Calculated properties

## Hg5As2Br4 (I-4, no. 82)
r²SCAN+rVV10 results
crystal density: 6.79 g/cm^3
E_coh per atom: 1.76 eV per atom

## chalcopyrite ZnSnP2
G0W0 with spin-orbit coupling results
calculated VBM–CBM gap: 1.64 eV
lab value: band gap = 1.66 eV

## Nb2Pd (Fmmm, no. 69)
r²SCAN+rVV10 results
E_form: -0.25 eV per atom

## Cd(OH)2 (P21, no. 4)
rev-vdW-DF2, at 0 K, by one route results
spontaneous polarization: 31.9 μC cm⁻²